| Compound | Space group | Case | Functional | Remark | Atomic volume [Å3/atom] |
|---|---|---|---|---|---|
| SnCdS2 | C2/m | -1.2% isotropic strain within the (001) plane | DFT-PBEsol | - | 21.4 |
| Pb2Tl2S3 | C2/m | - | BEEF-vdW | - | 31.7 |
| MgAsPN4 | Cc | - | PET-MAD-S 1.6 (machine-learned potential) | - | 12.5 |
| Cu2CaS2 | P-3m1 | - | DFT-PBEsol | - | 16.5 |
| RbCsO2 | Imm2 | - | MS-PBEl | - | 26.4 |
| ScGd3O | Pm-3m | - | HISS | not the ground state | 24.7 |
| Co2Ru2YLaB4 | C222 | under uniaxial strain of -0.75% in the [100] direction | rev-vdW-DF2 | - | 13.8 |
| SrPdAg | P-6m2 | - | optB88-vdW | - | 25.2 |